Simulation summary

According to RPBE on rescaled r2SCAN geometries, a suspended 0.48 nm diameter [001]-oriented nanowire of TiSi (Pnma, no. 62) (6 atoms per repeat, as Ti3Si3, in a competing spin state with moments of up to 0.64 μB that sum to 1.71 μB) (remark: partly reconstructed from the ideal cut; functionals differ widely on its moments) has a total energy per 6-atom cell referenced to the spin configuration whose moments reach 0.56 μB and add up to 1.02 μB of 0.026 eV.